Calculated properties

A surface Hf atom (bonded to 6 O, and to Si of the adsorbate; 1.1 Å below the adsorbate-free surface's top heavy atom) beside the adsorbed product of the step SiCl3* → SiCl2* + Cl* (earlier: Si2Cl6 dissociates at its bond to SiCl3; SiCl3 = trichlorosilyl) on bare monoclinic HfO2(-111) (coverage 0.76 per nm²) was studied in PBEsol ΔSCF on r²SCAN+rVV10 geometries (remark: its lab check passed, but had no case like this; the product may have lower forms; less sure for a transition metal in a compound), where its Hf 4f7/2 binding energy shift relative to the substrate peak equals 0.00 eV.